Simulation summary

Calculations on F trapped at a vacancy of Co in CoSi2 [Fm-3m] (F next to 2 Si) with r²SCAN yield a shortest fluorine-silicon distance of 1.85 Å and an off-center displacement of F from the vacancy at the nearest ideal Co site of 1.00 Å. Calculations on interstitial Ir in alpha-Al2O3 [R-3c] (in its lowest form at each charge) with r²SCAN (remark: not checked against measurements) yield a (2+/+) level relative to the valence band maximum of 3.77 eV, a pressure coefficient of the (+2/+1) transition level relative to the valence band maximum of 7 meV/GPa and a pressure coefficient of the (+2/+1) transition level relative to the conduction band, as depth below the CBM of 43 meV/GPa. Calculations on the La–vacancy complex (LaZr–VO) in zircon (ZrSiO₄) (charge -2, spin 1/2, about Cs symmetry, nucleus: Si with 3 O at 1.69 to 1.72 Å, 3.03 Å from the atom with the most spin) with DD-PBE0 on HSE06 geometries (remark: the isotropic part lacks core polarization) yield an isotropic HFCC of ²⁹Si of -125 MHz and a ²⁹Si anisotropic hyperfine parameter b (with A∥ = a + 2b) of -9.26 MHz. With CCSD(T)//ωB97X-D3(BJ), we obtain for the gas-phase dissociative electron attachment e⁻ + CrO2Et2 → Cr(O)Et2 + O⁻ (remark: not checked against measurements; some of this molecule's thresholds have a large triples correction) a thermochemical reaction threshold ΔE(0 K) of 4.38 eV. With r2SCAN+rVV10, we obtain for a loss peak (mostly the bend of OH bonded to two Hf) in the infrared difference spectrum (after less before, reacting groups only, field normal to the surface, 20 cm-1 line width) of the step O-H* + ZrCl4 → O-ZrCl3* + HCl on hydroxylated m-HfO₂(1̄11) with 2.3 terminal and 2.3 bridging OH groups per nm² (A_cell = 1.3 nm²) (remark: such values missed their lab check in r2SCAN+rVV10; the product may have lower forms) a wave number (harmonic) of 1078 cm^-1. With DD-PBE0 on HSE06 geometries, we obtain for the Be–F complex (Be_Si–Fᵢ) in 4H-SiC (4H polytype, charge 0, spin 1/2, on the hexagonal site of Si, about Cs symmetry, nucleus: C with 4 Si at 1.88 to 1.89 Å, 2.87 Å from the atom with the most spin, mean of 2 alike) a ¹³C isotropic hyperfine parameter a_iso of 11.4 MHz, a ¹³C anisotropic hyperfine parameter b (A∥ = a + 2b) of 4.30 MHz and a spin density integrated over the atom's Voronoi cell of 0.037 electrons. Calculations on the aqueous conversion of [Mn(C6H4O2)(OH)(H2O)2]⁻ (distorted trigonal bipyramidal, sextet, ligand bound by 2 phenolic O) to [Mn(C6H4O2)(OH)(H2O)]⁻ (tetrahedral, sextet, ligand bound by 2 phenolic O) (balanced by liquid water; ligand, in any protonation state: catecholate) with r2SCAN-D4/SMD//B3LYP-D4 with no outer waters (remark: not checked against measurements) yield a change in standard Gibbs free energy at 25 °C of -1.2 kJ/mol. Calculations on a C atom (bonded to 3 H and C) of intact adsorbed EtSH on clean Si(111) 2×2, adatom/rest-atom reconstructed (surface concentration Γ = 0.65 nm⁻²) with PBEsol ΔSCF on r2SCAN+rVV10 geometries (remark: not checked against measurements; the real surface's full reconstruction is left out; at best metastable, as a reacted form is lower) yield a C 1s core-level shift (CLS) with respect to carbon bonded to 3 H and one C in the free ethanethiol molecule of -0.48 eV. With PBE0-D3(BJ)/SMD//B3LYP-D4, we obtain for the splitting of the Si–Br bond in Si(SiH₃)₃–Br (a cluster mimicking Si after halogen-based etching) by molecular water under aqueous conditions (no added explicit waters, c(etchant) = 1 mol dm⁻³, adduct-free direct pathway) (remark: this method missed its lab check; no saddle was found, so a constrained structure stands in for it) a free energy of activation (ΔG‡) measured from the separate reactants for replacing the Si-Br bond with Si-O at 25 °C of 114.0 kJ/mol. With LC-ωPBE-D3(BJ)/SMD//B3LYP-D4, we obtain for the oxidative attack of peracetic acid on the Ge–Si bond of Ge(SiH₃)(OH)F–SiH₃ (a cluster mimicking SiGe) in aqueous medium (3 more waters included explicitly, 1 mol dm⁻³ etchant, oxidation proceeds stepwise) (remark: this method missed its lab check; ωB97M-V's barriers for Ge and SiGe are far above those from measured etch rates) an activation free energy at 25 °C (largest rise from the reactants or any earlier minimum) of 82.9 kJ/mol and a common logarithm of the transition-state theory (TST) rate per bond per second in 1 molar etchant at 25 °C of -1.7. With PBEsol on r2SCAN+rVV10 geometries, we obtain for a shorted capacitor of polar (Pca21) ZrO2 (001) between Mo(110) electrodes (8 cation planes thick, bcc Mo strained to fit the film, abrupt single-domain model, polarization counted from cubic fluorite, with 1/2 N added for each outermost cation at its top interface, polarized away from the top interface) (remark: not checked against measurements; includes any change in the interface's reconstruction) a formation energy with respect to the stoichiometric interface and N₂ at 0 K, without corrections of -1.99 eV per N added. Calculations on interstitial B (Bᵢ) diffusion in TaN [P6̄2m, No. 189] (at the energy minimum B displaces one N atom and sits on its lattice site) with r²SCAN (remark: not checked against measurements) yield an E_m (3D diffusion, without ZPE) of 3.42 eV and a zero-point-corrected energy barrier to three-dimensional migration of 3.43 eV.